First-principles data

compound & symmetry & system & method & remark & result \\
\hline
Rh(CH$_{2}$CHCH$_{2}$)(CH$_{2}$CHCH)(a) → Rh(CH$_{2}$CHCH$_{2}$)(a) + CH$_{2}$CHCH(a) on the rhodium (100) surface & - & - & harmonic transition-state theory on optB88-vdW//rev-vdW-DF2 & the same calculation in rev-vdW-DF2 missed its lab check on barriers & log10 of the forward rate constant in s⁻¹ at 200 °C 10.4; log10 of the forward rate constant in s⁻¹ at 300 °C 10.8; log10 of the forward rate constant in s⁻¹ at 400 °C 11.1; log10 of the reverse rate constant in s⁻¹ at 300 °C, per site at unit coverages 11.2 \\
a-GaZnO (Ga:Zn = 5:1) & - & O atom (neighbours Ga at 1.91 Å (which has 5 O), Zn at 1.92 Å (5 O), Ga at 2.07 Å (5 O), Zn at 2.13 Å (5 O); 3.68 Å from the defect) at an O vacancy (charge 0; the missing O was bonded to 3 Ga; nearest metals Ga at 1.6 Å, Ga at 1.7 Å, Ga at 2.1 Å, Zn at 2.8 Å and Ga at 3.0 Å) & r2SCAN meta-GGA & such values missed their lab check; a learned potential made the glass & C_Q(¹⁷O) 2.72 MHz; asymmetry parameter η of the electric field gradient tensor 0.34 \\
Sb$_{2}$Te$_{3}$ & - & PKA on the Te sublattice, tetradymite structure, PKA bonded to 6 Sb, 140-atom supercell at 0 K, r2SCAN+rVV10 lattice constants, recoil direction [0.61 -1 0.39 -0.08], 37° off the nearest bond direction, impact parameter 1.6 Å to the Te atom 4.0 Å ahead, single trajectory at a PKA energy of 20.6 eV & r2SCAN molecular dynamics & - & final count of defect atoms (interstitials + shifted atoms + antisites) 2; number of atoms relocated to another lattice site of their own species 0.00; final PKA displacement 0.1 Å \\
hexagonal VN & P$\bar{6}$m2 & Au diffusion via vacancies, substituting for V, as a complex with a vacant V site & optB86b-vdW on r2SCAN geometries & not checked against measurements; a structure wasn't relaxed in its final electronic state & E$_{b}$(solute–vacancy), with E$_{b}$ > 0 for attraction 0.78 eV \\
perovskite LaLuO3 & - & (110) film at -2% biaxial strain, space group Pnma, pseudocubic axes a ≤ b & r2SCAN+rVV10 & not checked against measurements & a-axis length 4.163 Å; lattice parameter b 4.163 Å; c lattice parameter 4.067 Å; V$_{f}$.u. 70.41 Å^3; average M–X–M angle between connected octahedra 142.9 degrees; maximum deviation of the cell angles from 90° 2.6 degrees \\
the reaction Al(N(CH3)2)Cl* → Al(N(CH3)2)* + Cl* on Al/Cu-terminated θ-CuAl2(101) & - & - & harmonic transition-state theory on optB88-vdW//rev-vdW-DF2 & the same calculation in rev-vdW-DF2 missed its lab check on barriers & log10 of the forward rate constant in s⁻¹ at 200 °C 4.6; log10 of the forward rate constant in s⁻¹ at 300 °C 6.0; log10 of the forward rate constant in s⁻¹ at 400 °C 7.0; log10 of the reverse rate constant in s⁻¹ at 300 °C, per site at unit coverages 8.7 \\
IrCl(CO)$_{3}$* + H* → Ir(CO)$_{3}$* + HCl* on Al/Ir-terminated IrAl(110) with 7.8 H/nm² precoverage & - & surface cell area 1.02 nm² & optB88-vdW//rev-vdW-DF2 & the same calculation in rev-vdW-DF2 missed its lab check on clean surfaces' barriers; a bond is so stretched that an adsorbate may be little more than its pieces; an adsorbed state may be short-lived; the layer rearranges into a higher form than its reference, and a lower one may exist & reaction barrier referenced to the separately adsorbed reactants 1.15 eV \\
polar orthorhombic Hf$_{0.5}$Zr$_{0.5}$O$_{2}$ (Pca2₁) with N on 3.12% of anion sites, charge-compensated by vacancies on 1.56% of O sites & - & (111) thin film under +2% epitaxial strain, equal biaxial, one Hf$_{16}$Zr$_{16}$O$_{61}$N$_{2}$ SQS supercell, single-domain, Cartesian 1 along the longest lattice vector of the polar cell, 3 along +P with fluorite as the zero of polarization & r2SCAN+rVV10 & not checked against measurements & stiffness matrix element C44 81 GPa; stiffness matrix element C55 69 GPa; stiffness matrix element C66 106 GPa \\
reaction Si3H8* → SiH3SiH2* + SiH3* on Si-terminated IrSi(011) (axes b < a < c) precovered with 4.4 PF3 per nm² & - & surface cell area 1.57 nm² & harmonic transition-state theory on r2SCAN+rVV10//rev-vdW-DF2 & the same calculation in rev-vdW-DF2 missed its lab check on clean surfaces' barriers; further bonds break past the saddle & log10 of the forward rate constant in s⁻¹ at 200 °C -5.8; log10 of the forward rate constant in s⁻¹ at 300 °C -3.1; log10 of the forward rate constant in s⁻¹ at 400 °C -1.1; log10 of the probability of reaction per impinging gas molecule at 300 °C, provided the layer does not block it -16.4 \\
the gas-phase protolysis Pt(MeCp)(CH3)2(NH2) + NH3 → Pt(MeCp)(CH3)(NH2)2 + CH4 & - & - & transition-state theory with Eckart tunneling on ωB97M-V//ωB97X-D3(BJ) & this method missed its lab check on rates & log10 of the reaction efficiency k/k$_{coll}$ at 100 °C in the high-pressure limit -29.9; log10 of the reaction efficiency k/k$_{coll}$ at 200 °C in the high-pressure limit -24.7; log10 of the reaction efficiency k/k$_{coll}$ at 300 °C in the high-pressure limit -21.2; log10 of the reaction efficiency k/k$_{coll}$ at 400 °C in the high-pressure limit -18.7 \\
amorphous In-Zn oxide (In:Zn = 1:1) & - & O atom (neighbours Zn at 1.98 Å (which has 5 O), In at 2.07 Å (5 O), In at 2.20 Å (6 O); 2.72 Å from the defect) at interstitial H (charge -1; as H on metal; nearest metals Zn at 1.7 Å, Zn at 1.7 Å, Zn at 2.1 Å, In at 3.4 Å and Zn at 3.5 Å) & HSE06 on r2SCAN geometries & such values missed their lab check; a learned potential made the glass; usually not the lowest form at this charge; includes a lasting rearrangement of the glass & C_Q(¹⁷O) 4.32 MHz; asymmetry parameter η of the electric field gradient tensor 0.70 \\
hexagonal NbN & P$\bar{6}$m2 & fluorine trapped by the nitrogen vacancy, F coordinated by 6 Nb and 8 N & r2SCAN meta-GGA & not checked against measurements & interstitial F–vacancy binding energy without zero-point correction (positive = attractive) 3.84 eV; E$_{b}$ of interstitial F to the vacancy (with ZPE, E$_{b}$ > 0 for attraction) 3.89 eV \\
dissociation of adsorbed CH$_{2}$CH into adsorbed C$_{2}$H$_{2}$ and H on Al/Rh-terminated RhAl(110) with 15.8 preadsorbed Al atoms per nm² & - & surface cell area 1.01 nm² & rev-vdW-DF2 & - & r(C···H) of the scissile bond in the transition structure 1.69 Å; magnitude of the TS imaginary frequency with the slab atoms held fixed 571 cm^-1; zero-point energy contribution to the forward activation barrier -0.16 eV \\
Si(100) p(2×2) with buckled dimers and no adsorbates & - & reaction AlMe2* → AlMe* + Me* (further dissociation; following AlMe3 → AlMe2* + Me*; the grafted Al is bonded to two Si of the surface), 1.18 nm² supercell & HSE06-D3(BJ)//r2SCAN+rVV10 & not checked against measurements & activation energy E$_{a}$ 0.51 eV; reverse barrier height 1.31 eV \\
B3 AlAs & - & defect pair of a Si substitutional on Al and an interstitial H atom, charge 0, C3v symmetry, local vibrational mode: the 2nd highest of 2, a bend or wag of H across its bond to Si, 2-fold degenerate & r2SCAN meta-GGA & - & harmonic frequency 883 cm^-1; harmonic wavenumber for a supercell of 64 lattice sites with single-k-point sampling 897 cm^-1; harmonic frequency with the defect's H replaced by D 631 cm^-1 \\
Cl-terminated Si$_{0.5}$Ge$_{0.5}$(100)-(2×1) (one Cl per dimer atom) & - & one impact of a neutral 25 eV Ne atom, incidence normal to the surface, impact site 0.1 Å from the uppermost Si atom, passing 0.64 Å from Cl sitting 1.9 Å above the top and 0.10 Å from Si sitting at the top, target at 0 K, depths relative to the host's topmost atom, positive down & r2SCAN molecular dynamics & one trajectory, not a mean & potential energy gain after 163.3 fs 14.61 eV; potential energy gain after 499.3 fs 9.62 eV \\
zinc-blende GaP & F$\bar{4}$3m & Sb substitutional on Ga, charge -1, spin 1/2, about C3v symmetry, nucleus: P with 4 Ga at 2.34 to 2.36 Å, 5.51 Å from the atom with the most spin, mean of 3 alike & HSE06 hybrid DFT & the isotropic part lacks core polarization & eigenvalue of A(³¹P) closest to zero 47.7 MHz; middle principal phosphorus-31 HFC value by magnitude 48.6 MHz; ³¹P A-tensor principal component of greatest magnitude 56.6 MHz \\
cyclo[C(CH2CH3)(O)CHCHCHCH] adsorbed on Ir(100) & - & - & optB88-vdW//rev-vdW-DF2 & the same calculation in rev-vdW-DF2 missed its lab check & ΔE$_{f}$ (vs. CH$_{4}$(g), H$_{2}$O(g), H$_{2}$(g)) 4.92 eV \\
a-GaZnO (Ga:Zn = 1:5) & - & Zn atom (bonded to 4 O; 3.74 Å from the defect) at an O vacancy (charge +2; the missing O was bonded to 1 Ga and 3 Zn; nearest metals Zn at 1.8 Å, Zn at 2.1 Å, Zn at 2.3 Å, Ga at 2.5 Å and Zn at 3.2 Å) & r2SCAN meta-GGA & such values missed their lab check; a learned potential made the glass & electric quadrupole interaction constant C_Q(⁶⁷Zn) 15.9 MHz; asymmetry parameter η of the electric field gradient tensor 0.63 \\
a-InGaO (In:Ga = 1:5) & - & O atom (bonded to 1 In and 2 Ga at 1.81 to 2.10 Å), undefected host, quenched structure no. 7 & r2SCAN with semicore states & such values missed their lab check; a learned potential made the glass & C_Q(¹⁷O) 4.96 MHz \\
zinc-blende GaAs & - & defect pair of a S substitutional on As and a Zn substitutional on Ga, most stable geometry for each charge state & DD-r2SCAN & - & P$_{min}$ (q = 0), lowest principal value of the elastic dipole tensor P$_{ij}$ (P > 0 for expansion) -2.4 eV; median of the three elastic dipole tensor eigenvalues for the defect with charge 0 (positive when the crystal tends to expand) -2.1 eV; largest principal value of the elastic dipole tensor in charge state 0 (positive for lattice expansion) -2.1 eV \\
hydrogenated amorphous silicon carbide (SiC:H) with 42% H (modelled as Si40C44H60) & - & reaction Si-CH3 + H2S → Si-SH + CH4 of one molecule with one Si-CH3 bond, at one 1.86 Å bond picked as typical, with the attacked Si bonded to 4 C, and the leaving C to 3 H and 1 Si at angles of 107°, 113° and 114° to the bond & r2SCAN+rVV10 & the glass is a bond-switching model & ZPE correction to the energy of the unreacted molecule next to the bond (relative to the free gas and bare glass) 0.07 eV; reaction zero-point correction ΔZPE (vs. free gas and empty glass, by-product outgassed) 0.07 eV \\
Ge(100)-(2×1), with one OH and one H on each dimer, and every OH on the same side of the row & - & N atom (in C4H12NSi; bonded to 2 C and Si; accepting an H bond from O) of the adsorbed product of the step O-H* + SiH2(NEt2)2 → O-SiH2(NEt2)* + HNEt2, coverage 0.78 per nm² & r2SCAN ΔSCF on r2SCAN+rVV10 geometries & its lab check passed, but had no case like this; the product may have lower forms & N 1s BE (vs. E$_{vac}$ of the adsorbate-free surface, one-point calibration to experiment) 403.26 eV \\
gaseous i-C3F7I & - & name: heptafluoro-2-iodopropane & binary-encounter-Bethe (BEB) theory on G0W0 levels//ωB97X-D3(BJ) & not checked against measurements & electron impact energy at maximum σ$_{ion}$ 100 eV \\
zinc-blende InAs & F$\bar{4}$3m & interstitial Al atom, charge state +3, free-carrier scattering neglected, defect concentration 1 × 10²⁰ cm⁻³ & HSE06 (partly with r2SCAN force constants) + T-matrix and Boltzmann transport & the same calculation in r2SCAN missed its lab check on dopants that give free carriers; the defect's scattering is probably a little low & κ$_{lat}$ at 300 K with boundary scattering (L = 20 nm) 2.36 W m⁻¹ K⁻¹; κ$_{lat}$ at 300 K with boundary scattering (L = 100 nm) 4.41 W m⁻¹ K⁻¹; κ$_{lat}$ at 300 K with boundary scattering (L = 1000 nm) 8.90 W m⁻¹ K⁻¹ \\
hydroxylated anatase TiO$_{2}$(001) slab with 4.7 terminally bound OH per nm² of surface & - & C atom (in C3H9O3Ti; bonded to 3 H and O; one of 3 alike) of the adsorbed product of the step O-H* + Ti(OMe)4 → O-Ti(OMe)3* + MeOH, θ = 0.78 nm⁻² & r2SCAN on r2SCAN+rVV10 geometries & the real surface's full reconstruction is left out; the product may have lower forms & Bader charge on C in the ground state 0.52 e; Q$_{Bader}$ of C (final state, incl. core-hole charge) -0.55 e; number of electrons gained by the adsorbate on core-hole formation from Bader analysis, which overestimates the charge transfer 0.19; difference between the highest and lowest initial-state C 1s shifts of like atoms 0.17 eV \\
layered hexagonal (held flat) Al0.75Sc0.25N with Mg on 2.08% of the cation sites and Si on 2.08% of the cation sites & - & stress-free, one quasi-random Al34Sc12SiMgN48 cell & r2SCAN meta-GGA & not checked against measurements & cell length a 3.401 Å; c-axis lattice constant 4.249 Å \\
rock-salt MgO & - & defect pair of a Li substitutional on Mg and a N substitutional on O, charge 0, spin 1, about C2v symmetry, nucleus: Mg with 5 O at 2.03 to 2.12 Å and 1 N at 2.19 Å, 2.19 Å from the atom with the most spin, mean of 4 alike & HSE06 hybrid DFT & the isotropic part lacks core polarization & isotropic HFCC of magnesium-25 1.66 MHz; ²⁵Mg axial hyperfine parameter b (A∥ = a + 2b) -0.53 MHz \\
Zn substitutionals on Ti sites at the (131) TB in C54 TiSi$_{2}$ & - & 1.37 solute atoms per nm², with a the shortest axis and c the longest & LAK + Landauer transport & the same calculation in r2SCAN missed its lab check on pure metals' clean boundaries; may not be converged & solute contribution to the specific grain boundary resistance 0.13 fΩ m²; area-specific resistance 2.04 fΩ m²; mean reflection coefficient for electrons 56.1 %; area-normalised Landauer conductance, G/A 0.2755 ×10¹⁵ S/m² \\
a shorted capacitor of polar (Pca21) Hf0.5Zr0.5O2 (111) between Pt(111) electrodes & - & 6 cation planes thick, ordered alloy, fcc Pt strained to fit the film, abrupt single-domain model, polarization counted from cubic fluorite, with 1/2 O removed and 1/2 N added for each outermost cation at its top interface, polarized away from the top interface, planes counted from the interface that the polarization points away from & r2SCAN+rVV10 & not checked against measurements & electronic density of states D(E$_{F}$) in cation layer 1 0.040 per eV per cation; electronic density of states D(E$_{F}$) in cation layer 2 0.0017 per eV per cation; electronic density of states D(E$_{F}$) in cation layer 3 9.9e-05 per eV per cation; electronic density of states D(E$_{F}$) in cation layer 4 0.00014 per eV per cation; electronic density of states D(E$_{F}$) in cation layer 5 0.0025 per eV per cation; electronic density of states D(E$_{F}$) in cation layer 6 0.032 per eV per cation \\
the reaction CH2CCHCCH2* → CH2CCCCH2* + H* on Sc/Si-terminated ScSi(010) (axes c < a < b) & - & - & RPBE//rev-vdW-DF2 & - & energy barrier for the surface reaction from the adsorbed initial state 1.19 eV \\
amorphous phase of In-Ga-Zn-O with 10:1:1 cation stoichiometry & - & In atom (bonded to 5 O at 2.06 to 2.26 Å), undefected host, quenched structure no. 7 & r2SCAN with semicore states & such values missed their lab check, which had only other elements; a learned potential made the glass; the sign means little, as η is near 1 & ¹¹⁵In nuclear quadrupole coupling constant (C_Q) 232 MHz \\